Computed values

Formula; Symmetry; Case; Method; Remark; Isotropic ⁸⁹Y hyperfine coupling a [MHz]; Axial ⁸⁹Y hyperfine coupling b (A∥ = a + 2b) [MHz]
α-quartz germanium dioxide; P3₁21, No. 152; Y substitutional on Ge, charge 0, spin 1/2, about C1 symmetry, nucleus: Y with 6 O at 2.04 to 3.05 Å, part of the defect, 2.48 Å from the atom with the most spin; PBEsol on HSE06 geometries; "a lower, rearranged state exists; the isotropic part lacks core polarization"; 5.41; 0.09
monoclinic zirconia; P2₁/c, No. 14; Y substitutional on Zr, charge +1, spin 1, about C1 symmetry, nucleus: Y with 7 O at 2.17 to 2.37 Å, part of the defect, 2.37 Å from the atom with the most spin; hybrid DFT (HSE06); "a lower, rearranged state exists; the isotropic part lacks core polarization"; 2.57; -0.21
ferroelectric orthorhombic hafnium oxide; -; defect pair of an Y substitutional on Hf and H at an interstitial site, charge -1, spin 1/2, about C1 symmetry, nucleus: Y with 7 O at 2.19 to 2.36 Å and 1 H at 2.39 Å, part of the defect, 2.39 Å from the atom with the most spin; PBEsol on HSE06 geometries; "this charge is never the stable one; the electron may be partly the host's own; the isotropic part lacks core polarization"; 3.66; 0.07
bixbyite yttrium oxide; -; Sn substitutional on Y, charge 0, spin 1/2, on the Y site with 6 O at a mean 2.28 Å, about S6 symmetry, nucleus: Y with 6 O at 2.25 to 2.33 Å, 3.51 Å from the atom with the most spin, mean of 6 alike; r²SCAN on HSE06 geometries; "this charge is never the stable one; the isotropic part lacks core polarization"; -2.73; -0.11
zircon-type hafnium silicate; -; defect pair of an Y substitutional on Hf and an Y substitutional on Hf, charge 0, spin 1, about C2h symmetry, nucleus: Y with 8 O at 2.13 to 2.45 Å, part of the defect, 2.35 Å from the atom with the most spin, mean of 2 alike; hybrid DFT (HSE06); the isotropic part lacks core polarization; 3.41; 0.09
ordered Hf₀.₅Zr₀.₅O₂; Pc, No. 7; Y substitutional on Hf, polar orthorhombic phase, Hf and Zr in alternate (001) planes, charge 0, spin 1/2, about C1 symmetry, nucleus: Y with 7 O at 2.15 to 2.43 Å, part of the defect, 4.66 Å from the atom with the most spin; hybrid DFT (HSE06); "a lower, rearranged state exists; the defect's images may have set the spin's place; the isotropic part lacks core polarization"; -2.83; -1.46